Simulation summary

| Crystal | System | Theory | Remark | Saddle-point energy with respect to the gaseous reactant [eV] |
|---|---|---|---|---|
| dissociation of adsorbed HI into adsorbed H and I on Ru(0001) with 2.9 preadsorbed PF₃ per nm² | in-plane cell area 1.02 nm² | rev-vdW-DF2 | this method missed its lab check on clean surfaces' barriers; any barrier to entering the layer is left out; the saddle is mainly another motion than the bond's breaking | -0.99 |